Computed values

1. YNiIrGe2 (I-4m2): r2SCAN electric field gradient (EFG) V_zz at iridium nuclei -10.1 ×10²¹ V/m², η of the EFG at Ir 0.00, Ir NQCC (absolute value) 199 MHz, highest-frequency Ir NQR line 99.6 MHz
2. Ga₂ZnAuCa (Imm2): r2SCAN electric field gradient (EFG) V_zz at gold nuclei -12.4 ×10²¹ V/m², η of the EFG at Au 0.76
3. RhOsTh₄Te₂ (P2/m): r²SCAN+rVV10 electric field gradient (EFG) V_zz at osmium nuclei -14.9 ×10²¹ V/m², η of the EFG at Os 0.10, Os NQCC (absolute value) 309 MHz, highest-frequency Os NQR line 155 MHz
4. Sr2PtSb2 (C2/m): r²SCAN+rVV10 electric field gradient (EFG) V_zz at platinum nuclei 31.6 ×10²¹ V/m², η of the EFG at Pt 0.02